DFT results

compound	system	theory	mean bond length from Y to the ligand's O [Å]	mean bond length from Y to the ligand's OH [Å]	mean bond length from Y to hydroxide [Å]	mean bond length from Y to water [Å]	number of hydrogen bonds donated to the outer waters	number of hydrogen bonds accepted from the outer waters
aqueous-phase [Y(HO₂)(OH)(H₂O)₅]+	dodecahedral, singlet, ligand bound by 1 O and 1 OH, protonated at coordinated O; ligand, in any protonation state: peroxide	B3LYP-D4/C-PCM with 12 explicit outer waters	2.295	2.462	2.266	2.424	10	6